DFT results

Compound	Theory	Result
P63/mmc Mg(0001) on R-3m PdCoO2(0001), fit 4	r²SCAN+rVV10	work of separation 4.72 J/m2; shortest interfacial contact distance 1.93 angstrom; ΔΦ (film relative to the substrate) -4.02 eV
film of NaBr(100) (Fm-3m) on BaS3(100) (P-42_1m)	r²SCAN+rVV10	work of separation 0.337 J/m2; shortest interfacial contact distance 2.70 angstrom; interface dipole barrier -0.444 eV